Compound & Space group & Functional & Calculated density [g/cm^3] & Average nearest-neighbor distance [Å] & Lattice parameter along the a axis [Å] & Cell parameter along the b axis [Å] & Lattice parameter c [Å] & Mean Pb-site bond distance (CN = 12) [Å] \\
\hline
Pb$_{2}$SnTiO$_{6}$ & Pmm2 & r2SCAN meta-GGA & 8.480 & 2.055 & 4.013 & 7.968 & 4.146 & 2.885 \\